First-principles data

At the r2SCAN meta-GGA level, the (001) face of Ru4Ta5O18 (ruthenium tantalum oxide) in P42/mnm, #136 shows a surface energy of 1.71 J/m2.
According to r2SCAN+U, CuCo2O3(OH) in P21/m (no spin) has a formation energy of -1.13 eV/atom.
At the HSE06 hybrid DFT level, Al3PS3 in Pmn21, #31 shows a complexity factor of the holes in HSE06 of 3.2, a hole mass in HSE06, in the lightest direction of 0.46 mₑ, a hole mass in HSE06, in the heaviest direction of 42.62 mₑ, a least vertical distance from the holes' band to the next, near its edge, in HSE06 of 0.04 eV, an assured complexity factor of the holes in HSE06 of 3.2 and an assured density-of-states mass of the holes in HSE06 of 2.79 mₑ.
According to r2SCAN+U, Cs2LiFe(AsO4)2 in Pc, #7 has a density of 3.99 g/cm³ and an energy above competing phases of 6 meV/atom.
According to r2SCAN+rVV10, the (10-1) face of Rb2BaHfO4 (rubidium barium hafnium oxide) in P2/c, #13 has a semilocal ionisation energy of 3.62 eV and a semilocal electron affinity of 0.06 eV.
At the r2SCAN meta-GGA level, Sc3Hf6Co8 intermetallic in I4/mmm, #139 shows a bulk modulus of 116 GPa.
At the r2SCAN meta-GGA level, the (111) face of OsZnSi (osmium zinc silicide) in Fdd2, #43 (remark: may be polar) shows a surface energy of 1.95 J/m2.
At the r2SCAN meta-GGA level, Sr2NiNbO6 (strontium nickel niobium oxide) in I4/m, #87 shows a formation energy of -2.68 eV/atom.